(Zn, Ti) co-doped layered hexagonal AlN with 16.7% Zn and 16.7% Ti on the cation sites, layers held flat, on a wurtzite-phase (0001) template at +1% epitaxial strain, single quasirandom Al32Zn8Ti8N48 supercell by HSE06 on r²SCAN+rVV10 geometries (remark: not checked against measurements) → relative energy with respect to the wurtzite film 265.5 meV per formula unit
(Mg, Si) co-doped layered hexagonal GaN with 8.33% Mg and 8.33% Si on the cation sites, layers held flat, on a wurtzite-phase (0001) template at 0% epitaxial strain, single quasirandom Ga40Mg4Si4N48 supercell by PBEsol (remark: not checked against measurements) → relative energy with respect to the wurtzite film 515.6 meV per formula unit